Relaxed structures from a DFT study of Ni substituting for Ru at the coincidence interface of RuAl(110) with O-terminated α-quartz SiO2(0001)

They can include metastable forms and reference structures, such as a clean host or a free molecule. Learned potentials proposed many of the starting structures, and made any amorphous part.

A periodic cell (Al66NiO72Ru65Si30, net moment 1.6 μB), relaxed in r2SCAN with the first 38 atoms held:
234
Lattice="0 8.4365 0 -14.9137 0 0 -0.4803 -0.4658 24.4985" pbc="T T T"
Si -7.204 1.386 21.048
Si -12.244 1.448 21.085
Si -4.684 5.603 21.059
Si -9.737 5.685 21.062
Si -2.287 1.564 21.209
Si -14.626 5.866 21.15
O -5.94 1.934 21.897
O -3.353 5.96 21.913
O -13.342 0.714 22.037
O -10.944 1.733 22.004
O -10.786 4.905 22.041
O -5.75 5.009 22.131
O -13.321 6.007 22.081
O -8.534 6.11 22.073
O -8.107 0.61 22.187
O -1.005 1.626 22.215
O -3.445 1.168 22.319
O -0.766 5.387 22.341
Al -2.356 5.418 23.339
Al -5.171 1.172 23.378
Al -14.395 1.254 23.397
Ru -10.044 3.383 23.498
Ru -6.549 3.363 23.513
Al -11.093 0.989 23.643
Al -8.234 5.227 23.639
Al -11.251 5.661 23.627
Ru -9.485 7.542 23.556
Ru -12.856 7.611 23.581
Ru -3.693 7.573 23.608
Al -8.305 1.555 23.715
Ru -0.801 3.388 23.709
Al -14.129 5.356 23.68
Ru -6.838 7.683 23.672
Al -2.236 1.227 23.808
Ru -3.743 3.349 23.796
Al -5.337 5.646 23.759
Ru -0.823 7.485 23.801
Ru -12.723 3.238 23.884
Ru -6.244 1.715 1.104
Ru -12.248 1.818 1.055
Ru -3.243 5.907 1.112
Ru -9.248 5.955 1.142
Ru -0.346 6.007 1.146
Ru -9.263 1.723 1.185
Ru -0.249 1.697 1.198
Ru -3.342 1.76 1.184
Al -7.77 3.84 1.165
Al -4.848 3.866 1.249
Ru -12.219 5.903 1.168
Ru -6.304 5.963 1.18
Al -10.742 8.046 1.157
Al -4.762 8.051 1.2
Al -1.742 3.816 1.297
Al -13.837 3.886 1.337
Al -10.625 3.865 1.321
Al -13.651 8.056 1.256
Al -7.781 8.063 1.258
Al -1.867 8.102 1.276
Al -13.693 1.724 3.326
Al -10.761 1.736 3.321
Al -7.74 1.713 3.294
Al -4.821 1.74 3.308
Al -1.793 1.721 3.301
Ru -12.233 3.838 3.34
Ru -3.294 3.831 3.314
Ru -6.299 3.852 3.295
Al -13.73 5.949 3.321
Al -10.728 5.936 3.32
Al -4.758 5.941 3.275
Al -7.793 5.962 3.309
Al -1.804 5.952 3.314
Ru -12.211 8.047 3.303
Ru -6.264 8.048 3.321
Ru -9.269 8.063 3.309
Ru -3.312 8.063 3.311
Ru -0.296 8.053 3.3
Ru -9.221 3.821 3.353
Ru -0.312 3.834 3.383
Ru -6.275 1.731 5.434
Ru -3.3 1.731 5.395
Ru -0.285 1.726 5.43
Al -10.782 3.824 5.436
Al -7.724 3.837 5.439
Al -4.795 3.845 5.389
Al -1.825 3.835 5.444
Ru -0.316 5.941 5.437
Ru -6.269 5.953 5.402
Ru -3.283 5.954 5.409
Al -13.756 8.038 5.395
Al -10.71 8.05 5.412
Al -7.792 8.058 5.415
Al -4.773 8.061 5.428
Al -1.784 8.064 5.382
Ru -12.246 1.688 5.476
Ru -9.255 1.745 5.462
Al -13.682 3.835 5.463
Ru -9.256 5.918 5.462
Ru -12.229 5.954 5.472
Al -1.813 1.751 7.449
Al -7.751 1.699 7.538
Al -4.748 1.736 7.539
Ru -0.301 3.828 7.525
Ru -3.357 3.854 7.513
Al -13.769 5.899 7.522
Al -7.739 5.978 7.492
Al -4.763 5.977 7.468
Ru -12.279 8.022 7.548
Ru -6.28 8.077 7.51
Ru -3.214 8.065 7.495
Al -10.797 1.712 7.552
Al -13.722 1.752 7.596
Ru -9.227 3.817 7.604
Ru -6.294 3.829 7.593
Al -10.739 5.92 7.553
Al -1.8 5.948 7.566
Ru -9.332 8.05 7.641
Ru -0.274 8.056 7.584
Ru -12.164 3.814 7.703
Al -4.709 8.193 9.429
Al -1.855 3.966 9.455
Ru -9.313 1.654 9.607
Ru -6.219 5.946 9.6
Ru -9.17 6.027 9.628
Ru -0.432 1.707 9.677
Ru -6.233 1.781 9.724
Al -13.912 3.788 9.66
Al -4.748 3.823 9.694
Ru -7.83 3.88 9.689
Ru -12.322 5.827 9.663
Ru -13.626 8.038 9.667
Ru -11.002 8.034 9.728
Al -1.792 7.983 9.68
Al -7.571 8.085 9.664
Ru -3.131 1.776 9.753
Ru -10.427 3.868 9.843
Ru -0.287 5.942 9.792
Ru -3.401 6.015 9.765
Ru -12.279 1.785 9.942
Al -7.839 1.849 11.529
Ni -12.222 3.755 11.468
Ru -9.287 7.905 11.48
Al -10.809 5.933 11.618
Al -4.883 6.722 11.609
Al -4.672 1.57 11.705
Al -1.449 2.615 11.74
Al -1.952 5.675 11.724
Al -14.067 1.108 11.757
Al -7.602 5.954 11.756
Al -10.546 1.846 11.904
Al -13.586 6.245 11.905
O -4.657 -0.032 12.651
O -2.25 3.997 12.659
O -13.45 4.597 12.811
O -7.634 4.568 12.807
O -14.467 8.035 12.786
O -14.886 2.382 12.943
O -8.978 2.423 12.874
O -11.97 6.644 12.928
O -6.294 6.697 12.883
O -10.508 0.43 13.048
O -4.523 2.664 13.058
O -1.807 6.667 13.138
Si -3.467 3.623 13.747
Si -14.016 3.485 13.836
Si -8.434 3.654 13.808
Si -0.809 7.691 13.823
Si -5.723 7.911 13.808
Si -11.255 7.732 13.922
O -1.659 0.55 14.339
O -6.814 0.558 14.293
O -4.184 4.962 14.305
O -9.664 4.43 14.535
O -12.877 2.652 14.664
O -12.363 0.065 14.811
O -14.931 4.319 14.873
O -10.209 6.976 14.914
O -2.721 2.891 14.98
O -7.475 3.015 14.954
O -15.031 7.005 15.118
O -4.982 7.313 15.107
Si -12.333 1.456 15.632
Si -2.11 1.523 15.559
Si -7.088 1.575 15.558
Si -9.674 5.629 15.633
Si -4.485 5.857 15.623
Si -14.648 5.612 15.811
O -10.825 1.747 16.146
O -13.088 5.676 16.212
O -8.172 5.843 16.201
O -5.728 1.7 16.409
O -0.803 1.9 16.413
O -3.107 6.041 16.435
O -3.208 0.867 16.549
O -8.3 1.026 16.476
O -5.632 5.217 16.573
O -13.259 1.24 16.931
O -10.623 5.2 16.868
O -0.61 5.42 17.142
Si -9.703 1.312 17.243
Si -7.066 5.414 17.313
Si -4.564 1.149 17.384
Si -12.102 5.432 17.466
Si -14.725 1.399 17.569
Si -2.138 5.545 17.62
O -10.117 -0.052 18.02
O -4.998 -0.239 18.069
O -7.477 4.046 18.077
O -2.596 4.093 18.125
O -15.264 0.006 18.18
O -9.564 2.512 18.315
O -12.595 4.125 18.277
O -6.99 6.581 18.43
O -12.105 6.71 18.454
O -4.339 2.226 18.573
O -14.659 2.503 18.742
O -2.174 6.617 18.829
Si -8.569 3.481 19.146
Si -3.539 3.442 19.249
Si -6.026 7.632 19.181
Si -11.097 7.766 19.158
Si -13.63 3.566 19.384
Si -1.217 7.791 19.375
O -6.89 0.393 19.814
O -11.96 0.534 19.788
O -4.532 4.554 19.836
O -9.348 4.718 19.821
O -14.516 4.765 19.995
O -2.169 0.452 20.065
O -7.911 2.659 20.358
O -10.299 7.033 20.352
O -5.211 6.969 20.39
O -2.616 2.958 20.494
O -15.12 7.245 20.503
O -12.821 2.871 20.583

A periodic cell (Al66NiO72Ru65Si30, net moment 0.2 μB), relaxed in r2SCAN with the first 38 atoms held:
234
Lattice="0 8.4365 0 -14.9137 0 0 -0.4803 -0.4658 24.4985" pbc="T T T"
Si -7.204 1.386 21.048
Si -12.244 1.448 21.085
Si -4.684 5.603 21.059
Si -9.737 5.685 21.062
Si -2.287 1.564 21.209
Si -14.626 5.866 21.15
O -5.94 1.934 21.897
O -3.353 5.96 21.913
O -13.342 0.714 22.037
O -10.944 1.733 22.004
O -10.786 4.905 22.041
O -5.75 5.009 22.131
O -13.321 6.007 22.081
O -8.534 6.11 22.073
O -8.107 0.61 22.187
O -1.005 1.626 22.215
O -3.445 1.168 22.319
O -0.766 5.387 22.341
Al -2.356 5.418 23.339
Al -5.171 1.172 23.378
Al -14.395 1.254 23.397
Ru -10.044 3.383 23.498
Ru -6.549 3.363 23.513
Al -11.093 0.989 23.643
Al -8.234 5.227 23.639
Al -11.251 5.661 23.627
Ru -9.485 7.542 23.556
Ru -12.856 7.611 23.581
Ru -3.693 7.573 23.608
Al -8.305 1.555 23.715
Ru -0.801 3.388 23.709
Al -14.129 5.356 23.68
Ru -6.838 7.683 23.672
Al -2.236 1.227 23.808
Ru -3.743 3.349 23.796
Al -5.337 5.646 23.759
Ru -0.823 7.485 23.801
Ru -12.723 3.238 23.884
Ru -6.243 1.719 1.102
Ru -12.249 1.822 1.054
Ru -3.242 5.913 1.111
Ru -9.248 5.96 1.139
Ru -0.344 6.011 1.146
Ru -9.263 1.727 1.183
Ru -0.247 1.702 1.199
Ru -3.339 1.763 1.183
Al -7.772 3.844 1.161
Al -4.843 3.871 1.242
Ru -12.219 5.909 1.168
Ru -6.304 5.968 1.178
Al -10.744 8.051 1.156
Al -4.757 8.056 1.196
Al -1.74 3.822 1.297
Al -13.834 3.891 1.337
Al -10.628 3.87 1.318
Al -13.651 8.061 1.26
Al -7.782 8.069 1.258
Al -1.863 8.107 1.278
Al -13.689 1.732 3.331
Al -10.764 1.746 3.315
Al -7.738 1.721 3.288
Al -4.814 1.749 3.303
Al -1.793 1.729 3.298
Ru -12.232 3.847 3.343
Ru -9.223 3.829 3.346
Ru -3.292 3.839 3.309
Ru -6.294 3.86 3.283
Al -10.727 5.944 3.316
Al -4.753 5.948 3.267
Al -13.729 5.959 3.32
Al -7.794 5.973 3.302
Al -1.8 5.961 3.311
Ru -12.208 8.055 3.307
Ru -9.271 8.073 3.308
Ru -6.258 8.057 3.316
Ru -3.31 8.07 3.313
Ru -0.294 8.062 3.307
Ru -0.308 3.842 3.383
Ru -6.269 1.741 5.419
Ru -3.296 1.743 5.397
Ru -0.29 1.739 5.426
Ru -9.256 1.752 5.449
Al -10.776 3.841 5.442
Al -1.824 3.848 5.434
Al -7.72 3.851 5.406
Al -4.79 3.857 5.38
Ru -9.258 5.936 5.449
Ru -6.262 5.969 5.383
Ru -3.281 5.967 5.405
Ru -0.312 5.953 5.436
Al -13.75 8.055 5.406
Al -10.709 8.062 5.422
Al -7.791 8.072 5.411
Al -4.77 8.075 5.43
Al -1.782 8.075 5.395
Ru -12.232 1.704 5.484
Al -13.678 3.845 5.467
Ru -12.23 5.968 5.47
Al -7.745 1.724 7.511
Al -4.754 1.753 7.542
Al -1.812 1.754 7.463
Ru -9.213 3.846 7.542
Ru -0.312 3.845 7.516
Ru -6.279 3.851 7.531
Ru -3.341 3.868 7.499
Al -13.765 5.921 7.526
Al -7.737 5.985 7.462
Al -4.762 5.987 7.464
Ru -6.287 8.088 7.498
Ru -3.226 8.079 7.502
Al -10.759 1.736 7.575
Al -13.738 1.761 7.569
Al -10.752 5.934 7.551
Al -1.801 5.97 7.567
Ru -12.264 8.05 7.56
Ru -0.269 8.066 7.594
Ru -12.175 3.822 7.717
Ru -9.325 8.066 7.657
Al -4.744 8.212 9.434
Ni -7.792 3.935 9.533
Al -1.865 3.969 9.457
Ru -9.211 1.712 9.64
Al -13.953 3.826 9.636
Ru -9.165 5.989 9.592
Ru -6.243 5.957 9.575
Ru -0.413 1.718 9.679
Ru -6.279 1.833 9.71
Al -4.759 3.836 9.653
Ru -12.334 5.837 9.683
Ru -13.594 8.034 9.691
Al -1.802 8.008 9.68
Ru -10.963 8.06 9.746
Al -7.564 8.111 9.674
Ru -3.154 1.782 9.756
Ru -10.36 3.873 9.827
Ru -3.407 6.028 9.763
Ru -0.306 5.96 9.799
Ru -12.296 1.789 9.854
Al -7.738 2.642 11.502
Ru -12.208 3.609 11.469
Ru -9.282 7.815 11.476
Al -10.831 5.922 11.63
Al -4.958 6.68 11.586
Al -4.752 1.561 11.688
Al -1.485 2.588 11.732
Al -1.988 5.662 11.731
Al -7.586 5.833 11.694
Al -14.094 1.087 11.775
Al -10.459 1.773 11.908
Al -13.619 6.285 11.934
O -4.806 -0.085 12.603
O -7.532 4.252 12.63
O -2.288 3.97 12.656
O -13.542 4.628 12.847
O -14.492 8.003 12.805
O -8.995 2.397 12.909
O -6.391 6.581 12.943
O -10.451 0.362 13.046
O -14.926 2.366 12.973
O -11.983 6.637 12.958
O -4.548 2.607 13.079
O -1.826 6.628 13.163
Si -8.42 3.599 13.84
Si -3.492 3.583 13.75
Si -0.839 7.664 13.843
Si -5.81 7.843 13.806
Si -14.077 3.486 13.865
Si -11.265 7.734 13.936
O -6.868 0.503 14.329
O -1.695 0.523 14.34
O -4.217 4.917 14.315
O -9.548 4.557 14.461
O -12.92 2.699 14.716
O -12.377 0.119 14.769
O -14.991 4.317 14.908
O -2.737 2.867 14.986
O -7.476 2.997 14.998
O -10.247 7.013 14.982
O -15.053 7.004 15.146
O -4.995 7.284 15.082
Si -12.349 1.481 15.636
Si -7.095 1.534 15.582
Si -2.118 1.503 15.563
Si -4.493 5.838 15.619
Si -9.658 5.672 15.65
Si -14.67 5.608 15.833
O -10.833 1.763 16.144
O -13.101 5.667 16.207
O -8.172 5.885 16.246
O -5.728 1.672 16.412
O -0.796 1.875 16.398
O -3.111 6.029 16.424
O -8.314 1.022 16.506
O -3.203 0.852 16.572
O -5.639 5.213 16.586
O -10.631 5.142 16.826
O -13.256 1.219 16.942
O -0.615 5.429 17.177
Si -9.725 1.316 17.254
Si -7.063 5.413 17.341
Si -4.563 1.135 17.396
Si -12.101 5.407 17.448
Si -14.728 1.386 17.568
Si -2.153 5.544 17.626
O -10.137 -0.052 18.018
O -5.002 -0.255 18.073
O -7.491 4.034 18.072
O -2.611 4.089 18.122
O -0.36 -0.003 18.18
O -9.587 2.512 18.329
O -12.601 4.106 18.262
O -12.084 6.683 18.44
O -6.982 6.56 18.474
O -4.35 2.219 18.58
O -14.669 2.499 18.735
O -2.201 6.62 18.831
Si -8.579 3.477 19.15
Si -6.021 7.63 19.198
Si -11.106 7.756 19.159
Si -3.549 3.438 19.251
Si -13.636 3.56 19.378
Si -1.23 7.786 19.374
O -6.89 0.396 19.813
O -11.974 0.519 19.792
O -4.54 4.556 19.832
O -9.351 4.721 19.818
O -14.511 4.764 19.994
O -2.173 0.454 20.063
O -7.915 2.657 20.358
O -10.299 7.033 20.352
O -5.2 6.981 20.407
O -2.622 2.958 20.494
O -15.13 7.239 20.499
O -12.821 2.866 20.572

A periodic cell (Al66NiO72Ru65Si30, net moment 2 μB), relaxed in r2SCAN with the first 38 atoms held:
234
Lattice="0 8.4365 0 -14.9137 0 0 -0.4803 -0.4658 24.4985" pbc="T T T"
Si -7.204 1.386 21.048
Si -12.244 1.448 21.085
Si -4.684 5.603 21.059
Si -9.737 5.685 21.062
Si -2.287 1.564 21.209
Si -14.626 5.866 21.15
O -5.94 1.934 21.897
O -3.353 5.96 21.913
O -13.342 0.714 22.037
O -10.944 1.733 22.004
O -10.786 4.905 22.041
O -5.75 5.009 22.131
O -13.321 6.007 22.081
O -8.534 6.11 22.073
O -8.107 0.61 22.187
O -1.005 1.626 22.215
O -3.445 1.168 22.319
O -0.766 5.387 22.341
Al -2.356 5.418 23.339
Al -5.171 1.172 23.378
Al -14.395 1.254 23.397
Ru -10.044 3.383 23.498
Ru -6.549 3.363 23.513
Al -11.093 0.989 23.643
Al -8.234 5.227 23.639
Al -11.251 5.661 23.627
Ru -9.485 7.542 23.556
Ru -12.856 7.611 23.581
Ru -3.693 7.573 23.608
Al -8.305 1.555 23.715
Ru -0.801 3.388 23.709
Al -14.129 5.356 23.68
Ru -6.838 7.683 23.672
Al -2.236 1.227 23.808
Ru -3.743 3.349 23.796
Al -5.337 5.646 23.759
Ru -0.823 7.485 23.801
Ru -12.723 3.238 23.884
Ru -6.241 1.716 1.103
Ru -12.247 1.82 1.055
Ru -3.24 5.909 1.112
Ru -9.245 5.957 1.143
Ru -0.343 6.009 1.147
Ru -9.261 1.725 1.184
Ru -0.248 1.699 1.197
Ru -3.341 1.762 1.183
Al -7.767 3.841 1.165
Al -4.846 3.869 1.247
Ru -12.217 5.904 1.169
Ru -6.303 5.965 1.181
Al -10.74 8.047 1.155
Al -4.759 8.052 1.199
Al -1.74 3.819 1.296
Al -13.836 3.888 1.336
Al -10.623 3.867 1.32
Al -13.647 8.058 1.256
Al -7.78 8.065 1.258
Al -1.865 8.104 1.275
Al -13.69 1.731 3.321
Al -10.759 1.741 3.315
Al -7.732 1.717 3.288
Al -4.817 1.744 3.308
Al -1.79 1.726 3.299
Ru -12.229 3.846 3.337
Ru -3.289 3.835 3.312
Ru -6.293 3.858 3.294
Al -10.723 5.94 3.325
Al -4.751 5.945 3.271
Al -13.723 5.955 3.326
Al -7.793 5.967 3.316
Al -1.798 5.959 3.316
Ru -12.205 8.052 3.302
Ru -9.266 8.066 3.308
Ru -6.26 8.051 3.318
Ru -3.307 8.067 3.309
Ru -0.291 8.059 3.298
Ru -9.216 3.825 3.351
Ru -0.309 3.842 3.382
Ru -6.271 1.737 5.432
Ru -3.293 1.738 5.395
Ru -0.284 1.737 5.425
Al -10.777 3.835 5.425
Al -7.714 3.849 5.433
Al -4.786 3.849 5.388
Al -1.819 3.844 5.442
Ru -6.256 5.96 5.397
Ru -3.277 5.961 5.408
Ru -0.305 5.951 5.443
Al -13.75 8.052 5.386
Al -10.706 8.065 5.411
Al -7.783 8.06 5.412
Al -4.765 8.069 5.426
Al -1.777 8.07 5.381
Ru -12.24 1.707 5.464
Ru -9.243 1.751 5.452
Al -13.676 3.85 5.457
Ru -9.259 5.927 5.477
Ru -12.22 5.972 5.488
Al -10.781 1.728 7.521
Al -7.752 1.71 7.543
Al -4.736 1.743 7.535
Al -1.802 1.757 7.456
Ru -0.289 3.845 7.523
Ru -3.345 3.863 7.512
Al -13.737 5.907 7.543
Al -7.713 5.983 7.481
Al -4.755 5.983 7.472
Ru -12.277 8.052 7.544
Ru -6.27 8.088 7.505
Ru -3.205 8.071 7.495
Al -13.721 1.763 7.57
Ru -9.21 3.834 7.571
Ru -6.283 3.832 7.59
Al -10.756 5.934 7.607
Al -1.792 5.956 7.563
Ru -9.317 8.055 7.634
Ru -0.259 8.057 7.574
Ru -12.154 3.832 7.692
Al -4.7 8.192 9.426
Al -1.839 3.961 9.454
Ru -9.348 1.652 9.612
Al -13.88 3.798 9.624
Ru -9.124 6.024 9.621
Ru -6.211 5.952 9.6
Ru -0.391 1.701 9.664
Ru -6.215 1.79 9.715
Al -4.738 3.838 9.694
Ru -7.845 3.868 9.675
Ni -12.38 5.781 9.678
Ru -13.631 7.977 9.68
Ru -11.002 7.98 9.701
Al -1.777 7.996 9.67
Al -7.554 8.102 9.661
Ru -3.125 1.782 9.758
Ru -10.441 3.895 9.813
Ru -0.249 5.945 9.811
Ru -3.373 6.019 9.765
Ru -12.278 1.72 9.851
Al -7.821 1.854 11.507
Ru -12.191 3.638 11.486
Ru -9.294 7.892 11.452
Al -10.859 5.945 11.553
Al -4.871 6.721 11.604
Al -4.659 1.571 11.705
Al -1.474 2.584 11.725
Al -1.959 5.657 11.734
Al -14.083 1.081 11.757
Al -7.586 5.948 11.754
Al -13.637 6.285 11.941
Al -10.504 1.838 11.964
O -4.648 -0.031 12.648
O -2.254 3.982 12.66
O -7.65 4.591 12.832
O -14.487 8.015 12.807
O -8.921 2.398 12.885
O -13.527 4.642 12.874
O -12.001 6.675 12.877
O -6.281 6.697 12.878
O -14.912 2.373 12.951
O -10.461 0.391 13.06
O -4.535 2.664 13.062
O -1.818 6.647 13.15
Si -8.416 3.644 13.823
Si -3.471 3.615 13.75
Si -0.833 7.675 13.845
Si -5.713 7.911 13.806
Si -14.07 3.479 13.869
Si -11.264 7.717 13.91
O -1.682 0.535 14.35
O -6.805 0.552 14.297
O -4.182 4.956 14.31
O -9.664 4.377 14.562
O -12.926 2.662 14.704
O -12.365 0.076 14.784
O -14.986 4.302 14.917
O -10.252 6.921 14.9
O -2.734 2.879 14.985
O -7.443 3.017 14.963
O -15.052 6.994 15.139
O -4.969 7.313 15.103
Si -12.35 1.452 15.635
Si -2.119 1.516 15.569
Si -7.083 1.568 15.561
Si -9.69 5.596 15.636
Si -4.485 5.855 15.625
Si -14.669 5.601 15.835
O -10.842 1.745 16.148
O -13.102 5.665 16.214
O -8.191 5.839 16.202
O -5.732 1.685 16.425
O -0.803 1.888 16.412
O -3.109 6.035 16.443
O -8.314 1.027 16.462
O -3.208 0.863 16.569
O -5.642 5.225 16.57
O -13.267 1.201 16.936
O -10.636 5.18 16.877
Si -9.712 1.311 17.238
O -0.614 5.43 17.18
Si -7.077 5.415 17.311
Si -4.567 1.139 17.399
Si -12.115 5.424 17.469
Si -14.731 1.381 17.572
Si -2.15 5.541 17.636
O -10.124 -0.055 18.014
O -4.999 -0.253 18.076
O -7.482 4.044 18.074
O -2.607 4.082 18.124
O -0.371 -0.008 18.178
O -9.566 2.508 18.314
O -12.61 4.118 18.278
O -7.001 6.58 18.43
O -12.11 6.705 18.454
O -4.347 2.215 18.59
O -14.662 2.486 18.745
O -2.197 6.608 18.849
Si -8.572 3.479 19.145
Si -6.034 7.626 19.183
Si -11.101 7.763 19.155
Si -3.545 3.436 19.255
Si -13.64 3.558 19.387
Si -1.231 7.783 19.38
O -6.894 0.392 19.814
O -11.961 0.532 19.788
O -4.534 4.553 19.837
O -9.349 4.715 19.823
O -14.524 4.758 20
O -2.175 0.451 20.067
O -10.3 7.031 20.349
O -7.911 2.658 20.356
O -5.22 6.966 20.394
O -2.616 2.959 20.497
O -15.124 7.243 20.502
O -12.825 2.869 20.584

A periodic cell (Al66NiO72Ru65Si30, net moment 2.1 μB), relaxed in r2SCAN with the first 38 atoms held:
234
Lattice="0 8.4365 0 -14.9137 0 0 -0.4803 -0.4658 24.4985" pbc="T T T"
Si -7.204 1.386 21.048
Si -12.244 1.448 21.085
Si -4.684 5.603 21.059
Si -9.737 5.685 21.062
Si -2.287 1.564 21.209
Si -14.626 5.866 21.15
O -5.94 1.934 21.897
O -3.353 5.96 21.913
O -13.342 0.714 22.037
O -10.944 1.733 22.004
O -10.786 4.905 22.041
O -5.75 5.009 22.131
O -13.321 6.007 22.081
O -8.534 6.11 22.073
O -8.107 0.61 22.187
O -1.005 1.626 22.215
O -3.445 1.168 22.319
O -0.766 5.387 22.341
Al -2.356 5.418 23.339
Al -5.171 1.172 23.378
Al -14.395 1.254 23.397
Ru -10.044 3.383 23.498
Ru -6.549 3.363 23.513
Al -11.093 0.989 23.643
Al -8.234 5.227 23.639
Al -11.251 5.661 23.627
Ru -9.485 7.542 23.556
Ru -12.856 7.611 23.581
Ru -3.693 7.573 23.608
Al -8.305 1.555 23.715
Ru -0.801 3.388 23.709
Al -14.129 5.356 23.68
Ru -6.838 7.683 23.672
Al -2.236 1.227 23.808
Ru -3.743 3.349 23.796
Al -5.337 5.646 23.759
Ru -0.823 7.485 23.801
Ru -12.723 3.238 23.884
Ru -6.242 1.715 1.104
Ru -12.247 1.819 1.055
Ru -3.241 5.908 1.111
Ru -9.245 5.956 1.141
Ru -0.343 6.009 1.146
Ru -9.261 1.723 1.184
Ru -0.246 1.698 1.198
Ru -3.341 1.761 1.184
Al -7.768 3.841 1.165
Al -4.846 3.868 1.247
Ru -12.217 5.904 1.168
Ru -6.302 5.964 1.18
Al -10.74 8.047 1.157
Al -4.759 8.052 1.2
Al -1.739 3.818 1.296
Al -13.835 3.888 1.335
Al -10.622 3.866 1.319
Al -13.648 8.057 1.257
Al -7.779 8.064 1.259
Al -1.864 8.103 1.276
Al -13.686 1.727 3.329
Al -10.756 1.738 3.32
Al -7.737 1.715 3.294
Al -4.816 1.742 3.308
Al -1.79 1.724 3.298
Ru -12.229 3.841 3.336
Ru -9.217 3.822 3.35
Ru -3.289 3.833 3.31
Ru -6.293 3.854 3.293
Al -10.72 5.937 3.32
Al -4.753 5.942 3.273
Al -13.726 5.952 3.32
Al -7.791 5.964 3.309
Al -1.799 5.956 3.313
Ru -12.206 8.05 3.305
Ru -9.265 8.064 3.311
Ru -6.26 8.051 3.321
Ru -3.308 8.065 3.311
Ru -0.289 8.057 3.302
Ru -0.307 3.837 3.381
Ru -6.27 1.733 5.431
Ru -3.292 1.734 5.394
Ru -0.284 1.732 5.424
Al -10.774 3.835 5.427
Al -7.718 3.841 5.429
Al -4.786 3.847 5.385
Al -1.822 3.841 5.437
Ru -0.307 5.946 5.436
Ru -6.261 5.956 5.399
Ru -3.277 5.959 5.407
Al -13.746 8.047 5.399
Al -10.702 8.053 5.416
Al -7.787 8.063 5.416
Al -4.768 8.065 5.429
Al -1.777 8.068 5.384
Ru -12.228 1.696 5.481
Ru -9.251 1.752 5.465
Al -13.674 3.839 5.458
Ru -9.249 5.923 5.463
Ru -12.224 5.961 5.469
Al -7.754 1.699 7.537
Al -4.737 1.739 7.531
Al -1.802 1.753 7.458
Ru -0.3 3.84 7.512
Ru -3.346 3.86 7.51
Al -13.751 5.911 7.526
Al -7.732 5.98 7.486
Al -4.758 5.981 7.466
Ru -6.278 8.085 7.513
Ru -3.208 8.071 7.494
Al -10.761 1.717 7.58
Al -13.727 1.756 7.565
Ru -9.213 3.815 7.593
Ru -6.286 3.823 7.579
Al -10.735 5.93 7.55
Al -1.794 5.957 7.564
Ru -12.264 8.039 7.551
Ru -9.321 8.06 7.642
Ru -0.265 8.059 7.585
Ru -12.151 3.814 7.694
Al -4.703 8.193 9.426
Al -1.843 3.967 9.453
Ni -9.27 1.628 9.562
Al -13.916 3.829 9.622
Ru -6.223 5.946 9.59
Ru -9.165 5.984 9.616
Al -7.608 8.091 9.642
Ru -0.392 1.719 9.674
Ru -6.228 1.78 9.713
Al -4.742 3.834 9.685
Ru -7.813 3.857 9.677
Ru -12.29 5.849 9.669
Ru -13.6 8.04 9.678
Al -1.782 8.005 9.679
Ru -10.964 8.074 9.736
Ru -3.133 1.785 9.758
Ru -10.415 3.838 9.838
Ru -3.393 6.022 9.761
Ru -0.281 5.958 9.791
Ru -12.276 1.789 9.856
Al -7.875 1.857 11.457
Ru -12.216 3.615 11.503
Ru -9.304 7.926 11.469
Al -10.811 5.936 11.626
Al -4.88 6.724 11.601
Al -4.659 1.572 11.704
Al -1.481 2.592 11.727
Al -1.954 5.67 11.724
Al -7.601 5.961 11.734
Al -14.077 1.103 11.776
Al -10.523 1.818 11.944
Al -13.605 6.286 11.926
O -4.658 -0.026 12.65
O -2.261 3.993 12.651
O -8.953 2.427 12.833
O -7.656 4.603 12.814
O -14.475 8.025 12.804
O -13.542 4.644 12.867
O -11.977 6.656 12.933
O -6.296 6.706 12.864
O -14.924 2.379 12.962
O -10.463 0.407 13.082
O -4.543 2.673 13.054
O -1.811 6.655 13.143
Si -3.476 3.623 13.742
Si -8.435 3.655 13.794
Si -0.824 7.682 13.838
Si -5.728 7.912 13.801
Si -14.078 3.487 13.873
Si -11.256 7.727 13.94
O -1.678 0.539 14.345
O -6.822 0.55 14.292
O -4.186 4.962 14.307
O -9.675 4.405 14.534
O -12.934 2.675 14.715
O -12.367 0.088 14.8
O -7.477 3.01 14.935
O -14.992 4.312 14.919
O -10.234 6.952 14.937
O -2.734 2.882 14.972
O -15.048 7.004 15.136
O -4.988 7.31 15.099
Si -7.1 1.572 15.55
Si -12.357 1.465 15.645
Si -2.125 1.519 15.56
Si -9.689 5.6 15.638
Si -4.491 5.858 15.623
Si -14.671 5.612 15.835
O -10.85 1.761 16.159
O -13.104 5.67 16.216
O -8.188 5.823 16.205
O -5.747 1.697 16.412
O -0.816 1.892 16.416
O -3.115 6.044 16.439
O -8.323 1.032 16.461
O -3.225 0.868 16.551
O -5.64 5.219 16.572
O -13.276 1.212 16.944
O -10.639 5.167 16.87
Si -9.718 1.315 17.242
O -0.619 5.442 17.179
Si -7.074 5.408 17.314
Si -4.58 1.148 17.386
Si -12.115 5.419 17.468
Si -14.743 1.386 17.575
Si -2.156 5.547 17.633
O -10.128 -0.053 18.014
O -5.01 -0.244 18.066
O -7.477 4.038 18.079
O -2.611 4.086 18.119
O -0.379 -0.006 18.178
O -9.567 2.508 18.321
O -12.616 4.113 18.273
O -7 6.577 18.43
O -12.105 6.698 18.456
O -4.353 2.221 18.577
O -14.674 2.488 18.751
O -2.204 6.609 18.85
Si -8.571 3.478 19.148
Si -3.548 3.436 19.249
Si -6.035 7.628 19.18
Si -11.101 7.761 19.156
Si -13.644 3.556 19.387
Si -1.235 7.782 19.38
O -6.895 0.391 19.814
O -11.963 0.529 19.79
O -4.536 4.551 19.838
O -9.348 4.717 19.822
O -14.524 4.758 20
O -2.178 0.447 20.071
O -10.298 7.032 20.35
O -7.911 2.659 20.361
O -5.215 6.966 20.388
O -2.618 2.955 20.49
O -15.125 7.242 20.5
O -12.826 2.868 20.582
